Computed values

With r2SCAN+rVV10, we obtain for Rb₃GaSe₃ in C2/m a mean Bader charge (Rb) of 0.80 e, a mean Bader charge (Ga) of 1.05 e and a mean Bader charge (Se) of -1.15 e.

With r2SCAN meta-GGA, we obtain for Sm₃IrO₇ in Pm a mean Bader charge (Sm) of 2.21 e, a mean Bader charge (Ir) of 2.05 e and a mean Bader charge (O) of -1.24 e.

Calculations on AgCuGa₂O₄ in P-6m2 with r2SCAN meta-GGA yield a bulk modulus of 167 GPa.

Calculations on ScHf₃Rh₄ in Pmmm with r2SCAN meta-GGA yield a plasma frequency of 5.57 eV, a rms Fermi velocity of 5.40 ×10⁵ m/s, a resistivity times mean free path of 9.15 ×10⁻¹⁶ Ω m², a lowest plasma frequency of 4.31 eV, a highest plasma frequency of 6.39 eV and a resistivity times mean free path along best axis of 7.35 ×10⁻¹⁶ Ω m².

Calculations on CaEu2B10O19 in C2 with r2SCAN meta-GGA yield an electron mass (at 8° from [101]) of 35 m_e.

Calculations on Pd₂OF₂ in P1 with r2SCAN+SOC yield a valence spin splitting of 36 meV and a conduction spin splitting of 33 meV.

Calculations on CaNi₃B₂ in P6/mmm with r2SCAN meta-GGA yield a states at the Fermi level per eV per atom of its element (Ca 3d) of 0.098, a states at the Fermi level per eV per atom of its element (Ni 3d) of 0.52 and a states at the Fermi level per eV per atom of its element (B 2p) of 0.32.

With r2SCAN meta-GGA, we obtain for barium pernitride (BaN₂) in I4/mmm a resistivity times mean free path along worst axis of 428 ×10⁻¹⁶ Ω m².

With r2SCAN+rVV10, we obtain for C₁₀H₁₀B₂N₄ in P2₁/m a hole mass (along b) of 3.2 m_e and a hole mass (normal to the bc plane) of 7.1 m_e.

With r2SCAN shifted to the HSE06 gap+SOC, we obtain for Fr4I3Cl in Cmmm a refractive index at 589 nm (along a) of 1.75, a refractive index at 589 nm (along b) of 1.74 and a refractive index at 589 nm (along c) of 1.74.

Calculations on C₁₇H₂₀N₂ in P2₁ with r2SCAN+rVV10 yield a nearest neighbours (C–H) of 1.08 Å, a nearest neighbours (C–N) of 1.28 Å and a nearest neighbours (C–C) of 1.38 Å.

Calculations on Y₃SiS₂ in P-3m1 with r2SCAN meta-GGA yield a field gradient Vzz (Si) of 0.77 ×10²¹ V/m², a field gradient's asymmetry (Si) of 0.00, a field gradient Vzz (S) of -1.19 ×10²¹ V/m², a field gradient's asymmetry (S) of 0.00, a quadrupole coupling size (S) of 1.99 MHz and a highest NQR line (S) of 0.995 MHz.

Calculations on SrCu(HF₂)F₄ in P-1 with r2SCAN meta-GGA yield a mean electron mass of 8.70 electron masses.

Calculations on lanthanum disilicide (LaSi₂) in C2/m with r2SCAN meta-GGA yield a nearest neighbours (Si–Si) of 2.40 Å and a nearest neighbours (La–Si) of 3.12 Å.

Calculations on La₂AgMnSe₅ in Cmcm with r2SCAN meta-GGA yield a states at the Fermi level per eV per atom of its element (Ag 4d) of 0.21, a states at the Fermi level per eV per atom of its element (La 5d) of 0.072, a states at the Fermi level per eV per atom of its element (La 4f) of 0.038, a states at the Fermi level per eV per atom of its element (Mn 3d) of 0.26 and a states at the Fermi level per eV per atom of its element (Se 4p) of 0.33.

Calculations on CmAs in Fm-3m with r2SCAN+rVV10 yield a volume of 26 Å³ per atom.